Within DFT (r2SCAN), an O atom (bonded to 3 In and 1 Zn; 2.61 Å from the defect) at an O vacancy holding two H (charge 0; as two H on metals; the missing O was bonded to 2 In, 1 Ga and 1 Zn; nearest metals Ga at 2.1 Å, In at 2.2 Å, Zn at 2.3 Å, In at 2.5 Å and Zn at 3.2 Å) in non-crystalline InGaZnO₄ (remark: not checked against measurements; a learned potential made the glass; with the core hole its sign may differ) is found to have an initial-state O 1s core-level binding energy shift relative to the O average in the defect-free film of 0.28 eV and an initial-state contribution to the O 1s binding energy shift, referenced to the same atom with no defect present of 0.17 eV. An O atom (bonded to 1 In, 1 Ga and 1 Zn; 3.12 Å from the defect) at interstitial H (charge +1; as a hydroxyl; nearest metals Zn at 2.5 Å, In at 2.5 Å, Zn at 2.7 Å, In at 2.8 Å and Ga at 3.5 Å) in amorphous InGaZnO_x (In/Ga/Zn molar ratio 3/1/2) was studied in DFT (r2SCAN) (remark: not checked against measurements; a learned potential made the glass; includes a lasting rearrangement of the glass; without the cell's charged background, about 0.2 eV higher per unit of positive charge; with the core hole its sign may differ), where its initial-state O 1s core-level binding energy shift relative to the O average in the defect-free film equals -0.49 eV and its initial-state contribution to the O 1s binding energy shift, referenced to the same atom with no defect present equals -0.09 eV. An O atom (bonded to 1 Ga and 2 Zn; to 1 Ga and 3 Zn without the defect; 2.96 Å from the defect) at an O vacancy holding one H (charge +1; as H on metal; the missing O was bonded to 4 Zn; nearest metals Zn at 1.8 Å, Zn at 2.0 Å, Zn at 2.5 Å, Zn at 3.0 Å and Ga at 3.0 Å) in amorphous GaZnO_x (Ga/Zn = 1/2) was studied in DFT (r2SCAN) (remark: not checked against measurements; a learned potential made the glass; without the cell's charged background, about 0.2 eV higher per unit of positive charge; with the core hole its sign may differ), where its initial-state O 1s core-level binding energy shift relative to the O average in the defect-free film equals -0.52 eV and its initial-state contribution to the O 1s binding energy shift, referenced to the same atom with no defect present equals -0.53 eV. Within DFT (r2SCAN), an O atom (of a hydroxyl; neighbours Ga at 2.02 Å (which has 5 O), Ga at 2.02 Å (5 O), Zn at 2.29 Å (5 O); H at 0.971 Å; 0.97 Å from the defect) at interstitial H (charge -1; as a hydroxyl; nearest metals Ga at 2.5 Å, Ga at 2.6 Å, Zn at 2.7 Å, Zn at 2.7 Å and Zn at 3.0 Å) in amorphous InGaZnO_x (In/Ga/Zn molar ratio 2/1/2) (remark: not checked against measurements; a learned potential made the glass; it may ionize in a larger cell; metals trap two of the electrons, and in HSE06 such forms are almost never as stable as charge +1; includes a lasting rearrangement of the glass; without the cell's charged background, about 0.2 eV higher per unit of positive charge; with the core hole its sign may differ) is found to have an initial-state O 1s core-level binding energy shift relative to the O average in the defect-free film of 0.49 eV and an initial-state contribution to the O 1s binding energy shift, referenced to the same atom with no defect present of 0.80 eV. Within DFT (r2SCAN), an O atom (bonded to 3 In; 3.79 Å from the defect) at an O vacancy (charge +2; the missing O was bonded to 4 In; nearest metals In at 1.8 Å, In at 2.2 Å, In at 2.2 Å, In at 2.8 Å and In at 3.6 Å) in amorphous InGaZnO_x (In/Ga/Zn molar ratio 5/1/6) (remark: not checked against measurements; a learned potential made the glass; includes a lasting rearrangement of the glass; without the cell's charged background, about 0.2 eV higher per unit of positive charge; with the core hole its sign may differ) is found to have an initial-state O 1s core-level binding energy shift relative to the O average in the defect-free film of -0.28 eV and an initial-state contribution to the O 1s binding energy shift, referenced to the same atom with no defect present of 0.08 eV. Within DFT (r2SCAN), an O atom (bonded to 3 In and 1 Zn; 3.88 Å from the defect) at an O vacancy holding one H (charge +1; as H on metal; the missing O was bonded to 4 In; nearest metals In at 2.2 Å, In at 2.3 Å, In at 2.5 Å, In at 2.7 Å and Zn at 2.9 Å) in amorphous InZnO_x (In/Zn = 5/1) (remark: not checked against measurements; a learned potential made the glass; without the cell's charged background, about 0.2 eV higher per unit of positive charge; with the core hole its sign may differ) is found to have an initial-state O 1s core-level binding energy shift relative to the O average in the defect-free film of 0.20 eV and an initial-state contribution to the O 1s binding energy shift, referenced to the same atom with no defect present of 0.05 eV. Within DFT (r2SCAN), an O atom (bonded to 4 In; 2.69 Å from the defect) at an O vacancy (charge 0; the missing O was bonded to 2 In and 1 Zn; nearest metals In at 1.7 Å, Zn at 1.8 Å, In at 1.9 Å, In at 3.3 Å and Zn at 3.3 Å) in amorphous InGaZnO_x (In/Ga/Zn molar ratio 3/1/1) (remark: not checked against measurements; a learned potential made the glass; it may ionize in a larger cell; includes a lasting rearrangement of the glass; with the core hole its sign may differ) is found to have an initial-state O 1s core-level binding energy shift relative to the O average in the defect-free film of 0.34 eV and an initial-state contribution to the O 1s binding energy shift, referenced to the same atom with no defect present of 0.14 eV. Within DFT (r2SCAN), an O atom (bonded to 1 In, 2 Ga and 1 Zn; to 1 In, 1 Ga and 1 Zn without the defect; 2.51 Å from the defect) at interstitial H (charge -1; as a hydroxyl; nearest metals Zn at 2.5 Å, In at 2.7 Å, In at 2.7 Å, In at 2.9 Å and Ga at 3.1 Å) in amorphous InGaZnO_x (In/Ga/Zn molar ratio 4/2/3) (remark: not checked against measurements; a learned potential made the glass; it may ionize in a larger cell; metals trap two of the electrons, and in HSE06 such forms are almost never as stable as charge +1; without the cell's charged background, about 0.2 eV higher per unit of positive charge; with the core hole its sign may differ) is found to have an initial-state O 1s core-level binding energy shift relative to the O average in the defect-free film of 0.19 eV and an initial-state contribution to the O 1s binding energy shift, referenced to the same atom with no defect present of 0.15 eV.